Computed values

A neutral Ti-site vacancy ($\mathrm{V_{Ti}}$) in AlNb$_{2}$Ru$_{4}$Ti (R$\bar{3}$m) (32-atom supercell, referenced to the pure elements) was studied in DFT-PBEsol, where its formation energy E$_{f}$ equals 2.70 eV.